Calculated properties

r2SCAN run on Ba2SrAg3 [P4/mmm, tetragonal] finished: shortest Sr–Ag bond length = 3.36 Å, shortest Ba–Ag bond length = 3.51 Å
r2SCAN run on PdPt2Sn4 [C2/m, monoclinic] finished: shortest Pt–Sn bond length = 2.69 Å, shortest Pd–Sn bond length = 2.72 Å
r²SCAN+rVV10 run on K2ZnSnBr6 [R3, rhombohedral] finished: shortest Zn–Br bond length = 2.34 Å, shortest Sn–Br bond length = 2.72 Å, shortest K–Br bond length = 3.23 Å
r2SCAN run on Co5Ge3 [C2/c, monoclinic] finished: shortest Co–Ge bond length = 2.35 Å, nearest-neighbour Co–Co distance = 2.41 Å
r2SCAN run on LiZn4As3 [R-3m, rhombohedral] finished: shortest Zn–As bond length = 2.43 Å, shortest Li–As bond length = 2.90 Å
r2SCAN run on La2Mg4PdAg [Amm2, orthorhombic] finished: shortest Mg–Pd bond length = 2.81 Å, shortest Mg–Ag bond length = 2.86 Å, shortest La–Pd bond length = 2.94 Å, shortest La–Ag bond length = 3.03 Å
r²SCAN+rVV10 run on MgPu2Br6 [C2/m] finished: shortest Mg–Br bond length = 2.69 Å, shortest Pu–Br bond length = 2.94 Å
r2SCAN run on Li6OCl4 [R-3c, rhombohedral] finished: shortest Li–O bond length = 1.89 Å, shortest Li–Cl bond length = 2.43 Å
r2SCAN run on Ni5PdSbTe2 [I4mm] finished: shortest Ni–Te bond length = 2.48 Å, nearest-neighbour Ni–Ni distance = 2.57 Å, shortest Ni–Sb bond length = 2.57 Å, shortest Pd–Te bond length = 2.68 Å
r2SCAN run on Y10Ga3Sb3 [P-62m] finished: shortest Y–Ga bond length = 3.01 Å, shortest Y–Sb bond length = 3.03 Å
r²SCAN+rVV10 run on C10H8ClMnN3O2 [P-1, triclinic] finished: shortest C–H bond length = 1.08 Å, shortest C–O bond length = 1.23 Å, shortest C–N bond length = 1.34 Å, nearest-neighbour N–N distance = 1.34 Å, shortest Mn–O bond length = 2.09 Å, shortest Mn–Cl bond length = 2.34 Å
r2SCAN run on Rb3ReO5 [P3121, trigonal] finished: shortest Re–O bond length = 1.79 Å, shortest Rb–O bond length = 2.77 Å